PBE+D3 run on SrCeO3 (space group P3m1), +0.8% biaxial strain in the (0001) plane finished: theoretical energy band gap = 1.9 eV
DFT-PBE run on SrAl2ZrO6 (space group R32) finished: theoretical energy band gap = 3.5 eV
DFT-HSE06 run on Zr2Rh4AlAs (space group R-3m), on the lattice of Zr2Rh4AlSb (remark: doubtful: the step to a band edge, which was taken from another method's bands, may not hold here) finished: theoretical energy band gap = 0.0 eV
DFT-PBEsol run on ordered ZnSe₀.₅S₀.₅ (space group P3m1), -1% uniaxial deformation along [112̄0] finished: theoretical energy band gap = 1.4 eV
DFT-HSE06 run on Ti₃SiO₈ (space group R3̄), using the Sn₃SiO₈ cell parameters finished: theoretical energy band gap = 2.5 eV
HSE06@PBE run on ordered Mg₀.₄Zn₀.₆O (space group Imm2) finished: theoretical energy band gap = 3.4 eV [lab value: Mg0.4Zn0.6O (alloy, wurtzite, P63mc): optical gap = 4.35 eV (film, 298 K, approximate, excitonic absorption edge, barrier layers, optical transmittance)]
HSE03 run on ordered CuIn₀.₅Al₀.₅O₂ (space group P3̄m1), under uniaxial strain of +3.6% in the [11̄00] direction, other dimensions fixed finished: theoretical energy band gap = 1.6 eV
DFT-PBE run on zinc-blende ZnS, under 4 GPa pressure finished: theoretical energy band gap = 2.2 eV [lab value: ZnS (sphalerite, F-43m): band gap = 3.8 eV (p-type)]